1. bare Ru(0001) versus amorphous SiO2 with 4.1 OH per nm², initial uptake of bis(ethylcyclopentadienyl)ruthenium after the inhibitor (dimethylamino)trimethylsilane (100 Pa; a full layer wherever it stays), precursor at 10 Pa: transition-state theory on rev-vdW-DF2//r2SCAN+rVV10 (no better than guessing on published processes) (remark: this method missed its lab check on sticking probabilities; first steps on ideal surfaces, not a film's selectivity; one patch of a glass that a learned potential made; the slab has a lower form; this approach missed its lab check on selectivity; uptake on Ru(0001) is rough; uptake on SiO2 may be too high) log10 of the uptake rate on Ru(0001) over that on SiO2 (150 °C) 45.3, log10 of the uptake rate on Ru(0001) over that on SiO2 (250 °C) 36.9
2. gas-phase dissociation ReO(OMe) → Re(OMe) + O: r2SCAN-D4//ωB97X-D3(BJ) (remark: not checked against measurements) bond dissociation energy at 0 K 7.48 eV
3. clean GaAs(001)-c(4×4)α surface, neutral C atom on As's site, 1.28 nm² simulation cell: r2SCAN+rVV10 mean length of the C atom's bonds to the host (in the top atomic layer) 1.95 Å, mean length of the C atom's bonds to the host (in the second atomic layer (a fourfold site)) 2.01 Å, mean length of the C atom's bonds to the host (in the second atomic layer (a fourfold site next to two anions)) 2.05 Å, mean length of the C atom's bonds to the host (in the second atomic layer (a threefold site)) 1.97 Å, mean length of the C atom's bonds to the host (in the second atomic layer (a threefold site next to one anion)) 1.97 Å, mean length of the C atom's bonds to the host (in the fourth atomic layer) 2.01 Å
4. reaction RhOBr(g) + e⁻ → RhBr⁺(g) + O⁻(g) + e⁻: PBE0-D3(BJ)//ωB97X-D3(BJ) (remark: not checked against measurements) thermochemical threshold energy at 0 K 10.97 eV
5. zinc-blende SiC, substitutional antimony on the silicon site, charge state +1, free-carrier scattering neglected, defect concentration 1 × 10²⁰ cm⁻³: r2SCAN + T-matrix and Boltzmann transport (remark: this method missed its lab check on dopants that give free carriers) mean phonon-defect scattering rate from the mass change alone (2 THz) 0.96 ns⁻¹, mean phonon-defect scattering rate from the mass change alone (3 THz) 7.8 ns⁻¹, mean phonon-defect scattering rate from the mass change alone (4 THz) 59 ns⁻¹, mean phonon-defect scattering rate from the mass change alone (6 THz) 310 ns⁻¹, mean phonon-defect scattering rate from the mass change alone (8 THz) 80 ns⁻¹, mean phonon-defect scattering rate from the mass change alone (12 THz) 59 ns⁻¹
6. the aqueous cleavage of the B-O bond of B(OH)F-OSi(OH)3 (a cluster model of borosilicate glass) by H3PO4, 3 further explicit waters, etchant at 1 mol/L, associative path: PBE0-D3(BJ)/SMD//B3LYP-D4 (remark: this method missed its lab check) Gibbs energy barrier at 25 °C (largest rise from the reactants or any minimum reached first) 47.7 kJ/mol, log10 of the Eyring rate per bond in s⁻¹ (25 °C, 1 mol/L of etchant) 4.4
7. Co(0001) with 4.8 Br per nm² on its terrace, etch step *CoBr + *Br → CoBr2(g) (the Co is an adatom, and takes Br from the terrace), 0.84 nm² cell: rev-vdW-DF2//r2SCAN+rVV10 (remark: not checked against measurements; the open-shell product is less sure) reaction energy (to the separated products) 3.07 eV, desorption energy of the gaseous product (from its lowest adsorbed form found) 3.35 eV
8. Yb-doped m-HfO<sub>2</sub> (P21/c), 18.8 cat% Yb, with 4.69% compensating O vacancies, cell and ions relaxed to zero stress, single Hf<sub>26</sub>Yb<sub>6</sub>O<sub>61</sub> SQS cell: DFT (LDA) (remark: not checked against measurements) shortest edge of the pseudocubic cell 5.114 Å, middle edge of the pseudocubic cell 5.146 Å, longest edge of the pseudocubic cell 5.253 Å
9. a 5-layer stack of MoS2 in AbA BcB CbC BaB AbA stacking, sites lettered from the bottom, anions in capitals: rev-vdW-DF2 with spin-orbit coupling (remark: not checked against measurements) mean electrostatic potential at layer 2's atoms minus layer 1's (from the bottom) -53.0 mV, mean electrostatic potential at layer 3's atoms minus layer 2's (from the bottom) -1.2 mV, mean electrostatic potential at layer 4's atoms minus layer 3's (from the bottom) -61.8 mV, mean electrostatic potential at layer 5's atoms minus layer 4's (from the bottom) -10.2 mV
10. low quartz (SiO<sub>2</sub>), substitutional phosphorus on the silicon site adjacent to substitutional carbon on the silicon site, charge 0, spin 1/2, about C1 symmetry, nucleus: O with 2 Si at 1.60 Å, 2.89 Å from the atom with the most spin: DFT-HSE06 (remark: this charge is never the stable one) isotropic ¹⁷O hyperfine coupling a -20.5 MHz, axial ¹⁷O hyperfine coupling b (A∥ = a + 2b) -2.71 MHz, quadrupole coupling eQVzz/h of ¹⁷O -5.54 MHz, field-gradient asymmetry η 0.12, net spin on the atom (in its Voronoi cell) 0.027 electrons, net s spin on the atom (in its PAW sphere) 0.002 electrons
11. AlEt3 adsorbed on bare amorphous InGaZnO4, coverage 0.86 per nm², reacted: split into AlC4H10 (on O) and C2H5 (on Ga), 1 Al-C bond opened: RPBE-D3//r2SCAN+rVV10 (remark: not checked against measurements; one small patch, and a learned potential made the glass; counts from the monomer, though the vapour can be largely dimers; other products may be lower) reactive adsorption energy from the gas (negative if exothermic) -3.70 eV
12. alpha-Al<sub>2</sub>O<sub>3</sub> (space group R-3c, rhombohedral), substitutional molybdenum on the aluminum site, minimum-energy configuration at every charge state: DFT-r2SCAN (remark: the supercell may bias an open shell's anisotropy; not checked against measurements) slope of the formation energy with tensile biaxial strain in the (001) plane (charge +1, Fermi level at the valence band top) -129 meV/%, slope of the formation energy with tensile strain under uniaxial stress along [100] (charge +1, Fermi level at the valence band top) -45 meV/%
13. amorphous In-Ga-Zn-O (In:Ga:Zn = 3:1:2), Zn atom (neighbours O at 2.02, 2.06, 2.09, 2.17 and 2.19 Å; H at 1.92 Å; nearest metal Ga at 2.84 Å; 1.92 Å from the defect) at interstitial H (charge 0; as H on metal; nearest metals Zn at 1.9 Å, In at 2.0 Å, Ga at 2.6 Å, In at 2.9 Å and Zn at 3.0 Å): HSE06 on r2SCAN geometries (remark: a learned potential made the glass; the structure isn't a minimum in HSE06; this form is never the stable one in HSE06) net s spin on the atom (in its PAW sphere) -0.009 electrons, net p spin on the atom (in its PAW sphere) -0.005 electrons, net d spin on the atom (in its PAW sphere) 0.047 electrons
14. Ta (space group Im-3m, cubic), Ta-site Y at the energy barrier top for 1/2[1-11] shear on (110): RPBE on r2SCAN geometries (remark: not checked against measurements) segregation energy (on the site nearest the fault plane, negative if bound) -0.508 eV
15. V_O near an interface of Hf<sub>0.5</sub>Zr<sub>0.5</sub>O<sub>2</sub>/SiO<sub>2</sub>/Si(001), 0.1 Å into the amorphous Hf0.5Zr0.5O2 from interface 3, the second interface of SiO2 with Hf0.5Zr0.5O2, at a site bonded to 1 Si + 1 Zr: TASK (remark: one site in one model; a lower structure may be missing; the same calculation in HSE06 missed its lab check) effective correlation energy U (charge +1) -1.67 eV
16. ZrCl<sub>4</sub> on GaN(0001) terminated by a 3:1 mix of OH and H<sub>2</sub>O on the top Ga atoms, coverage 0.95 per nm², reacted: split into ZrCl3 (on O) and Cl (on Ga), 1 Zr-Cl bond opened: HSE06-D3//r2SCAN+rVV10 (remark: not checked against measurements; the slab has an unscreened polarization field; the surface is metastable, as it has a lower form; other products may be lower) reactive adsorption energy from the gas (negative if exothermic) -3.03 eV
17. N vacancy in a stack of amorphous HfO2 and amorphous SiO2 between TiN(001) electrodes with 1.7 more O per nm², in the electrode's outer plane at interface 1 (with the amorphous HfO2), at a site bonded to 5 Ti, 8.6×10¹³ per cm²: DFT-r2SCAN (remark: one site in one model; only its sign was checked against measurements) shift of the electron barrier (positive if the effective work function rises) -0.08 eV
18. amorphous In-Ga-Zn-O (In:Ga:Zn = 1:3:6), Zn atom (neighbours O at 1.90 and 1.92 Å; nearest metal Zn at 2.83 Å; 1.67 Å from the defect) with the most spin in its sphere at an O vacancy (charge +1; the missing O was bonded to 1 Ga and 3 Zn; nearest metals Zn at 1.7 Å, Zn at 1.7 Å, Zn at 2.5 Å, Ga at 2.8 Å and Zn at 3.1 Å): HSE06 on r2SCAN geometries (remark: not checked against measurements; a learned potential made the glass; the isotropic part lacks core polarization; this form is never the stable one in HSE06) isotropic ⁶⁷Zn hyperfine coupling 459 MHz, principal ⁶⁷Zn hyperfine value (smallest in size) 448 MHz, principal ⁶⁷Zn hyperfine value (middle in size) 451 MHz, principal ⁶⁷Zn hyperfine value (largest in size) 479 MHz
19. dissociation step *CHCHCHCC → *CHCHCH + *C2 on the Al-terminated (001) facet of theta-phase CuAl<sub>2</sub>: RPBE//rev-vdW-DF2 (remark: not checked against measurements) reaction energy (each species adsorbed separately) 0.16 eV
20. a stack of MoS2, WS2 and WS2 (bottom to top) in AbA BcB CaC stacking, sites lettered from the bottom, anions in capitals, strained to a common lattice: optB86b-vdW (remark: not checked against measurements) spacing between the facing atomic planes of layers 1 and 2 (from the bottom) 3.056 Å, spacing between the facing atomic planes of layers 2 and 3 (from the bottom) 3.070 Å
21. gaseous SnF2Br2, name: dibromodifluorotin: ωB97M-V//ωB97X-D3(BJ) Br 4p share of the orbital emptied by vertical ionization 99 %, root-mean-square radius of the orbital emptied by vertical ionization 2.4 Å
22. gas-phase dissociation Mg(OMe) → Mg + OCH3: ωB97M-V//ωB97X-D3(BJ) (remark: not checked against measurements) bond dissociation energy at 0 K 2.22 eV
23. LaRhIn<sub>5</sub> (space group P4/mmm, tetragonal), cell and coordinates from the r²SCAN meta-GGA: LAK + Boltzmann transport with a constant mean free path (remark: the same calculation in r2SCAN missed its lab check) apparent carrier density from the size of the mean Hall coefficient at 295 K 2.59 ×10²² cm⁻³, Hall mobility at 295 K per nm of mean free path 1.22 cm²/(V s)
24. gaseous GaBr3(py), py: pyridine: PBE0-D3(BJ) Ga-Br distance (centre to ligand) 2.301 Å, Ga-N distance (centre to ligand) 2.043 Å, intrinsic atomic orbital charge on the central Ga 0.59 e, Bader charge on the central Ga 1.50 e